DFT results

(1 0 0)-oriented AuIn$_{2}$ surface [No. 129], film 5.3 angstroms in thickness by DFT (PBE) => surface energy σ 0.48 J m⁻²